DFT results

Formula, System, Method, Remark, Result
free-standing (011) slab of polar orthorhombic (Pca21) ZrO2 with 12 cation layers, "c-axis polarization, 38 Å² cell, 3 H2O added to each surface, 1 H⁺ relocated from the positively poled to the negatively poled surface", r²SCAN+rVV10, not checked against measurements, average bond distance in metal layer 1 counting from the positively polarised surface 2.124 angstrom; average bond distance in metal layer 2 counting from the positively polarised surface 2.160 angstrom; average bond distance in metal layer 3 counting from the positively polarised surface 2.148 angstrom; average bond distance in metal layer 4 counting from the positively polarised surface 2.149 angstrom; average bond distance in metal layer 5 counting from the positively polarised surface 2.149 angstrom; average bond distance in metal layer 6 counting from the positively polarised surface 2.148 angstrom
free-standing (001) slab of polar orthorhombic (Pca21) Hf0.5Zr0.5O2 with 7 cation layers, "polar axis along c, alternating Hf and Zr planes, clean surfaces labeled by the as-cut polarization", r²SCAN+rVV10, "not checked against measurements; the film left that phase as it relaxed, and what it became depends on the search", average bond distance in metal layer 1 counting from the positively polarised surface 2.045 angstrom; average bond distance in metal layer 2 counting from the positively polarised surface 2.091 angstrom; average bond distance in metal layer 3 counting from the positively polarised surface 2.105 angstrom; average bond distance in metal layer 4 counting from the positively polarised surface 2.126 angstrom; average bond distance in metal layer 5 counting from the positively polarised surface 2.126 angstrom; average bond distance in metal layer 6 counting from the positively polarised surface 2.119 angstrom
"polar o-HfO2 (010) (bulk Pmn2_1, free-standing slab, 6 cation layers)", "clean slab, indexed to a 3.4 × 5.1 × 3.8 Å bulk cell", r²SCAN+rVV10, not checked against measurements, "avg. bond length (cation layer no. 1 from the surface, top/bottom avg.) 2.064 angstrom; avg. bond length (cation layer no. 2 from the surface, top/bottom avg.) 2.112 angstrom; avg. bond length (cation layer no. 3 from the surface, top/bottom avg.) 2.127 angstrom"